First-principles data

lead-tin yellow type I (Pb₂SnO₄) in P4₂/mbc, tetragonal
functional: DFT-PBE
mean electron effective mass: 0.32 m_e

HfZrNb₃CN₄ in Imm2, orthorhombic, biaxial ε∥ = -1%, (001) plane
functional: DFT-PBE
lattice constant a: 3.148 Å
lattice constant b: 4.419 Å
lattice constant c: 16.20 Å
density: 9.084 g/cm³
mean distance to the nearest neighbour: 2.207 Å
shortest distance from C to its first shell of neighbours: 2.210 Å

GeY₂Te₄ in I-4m2, tetragonal
functional: PET-OMat-S (machine-learned potential)
lowest optical phonon at the zone centre (negative if imaginary): -85.36 cm⁻¹

TiNiAl2 in I4/mmm, +4.5% uniaxial strain along [001], other dimensions held
functional: MEAM (force field)
remark: doubtful: it relaxed to a cell whose proportions differ from the given one's by over 8%
lowest optical phonon at the zone centre (negative if imaginary): 106.2 cm⁻¹

LuScAlN3 in Imm2
functional: DFT (r2SCAN)
hole mass (harmonic mean over directions): 0.413 m_e

La₂Cl₃I₃ in Amm2, orthorhombic, -0.75% uniaxial strain parallel to [100]
functional: MACE-MPA-0+D3(BJ) (machine-learned potential)
energy relative to the unstrained cell: 0.273 meV/atom
uniaxial stress, positive in tension: -0.376 GPa

Sc₂Se₃ in Pnma, orthorhombic, (100) in-plane biaxial strain of +2%, no out-of-plane cell relaxation
functional: PET-OMat-S (machine-learned potential)
energy relative to the unstrained cell: 7.948 meV/atom
mean in-plane stress, positive in tension: 2.816 GPa

Sr₄Ni₃F₁₄ in P-62m, hexagonal
functional: PBE+U
net magnetic moment: 0.10 μB/atom

BaSnS₃ in P6₃/mmc, hexagonal
functional: revPBE
hole mass (harmonic mean over directions): 0.658 m_e
elastic constant C11: 67.16 GPa
elastic constant C12: 24.46 GPa
elastic constant C13: 9.58 GPa
elastic constant C33: 91.78 GPa

SbFeO₃ in R3c, rhombohedral
functional: hybrid DFT (HSE06)
remark: not the ground state
largest spin moment on one atom: 4.220 μB

ScSbTe₃ in P3m1, trigonal
functional: PBE+D3(BJ)
volume: 34.1 Å³/atom

MnTiCl6, sheet, +2.4% biaxial strain in its plane
functional: PBE+D2
ionization energy: 6.35 eV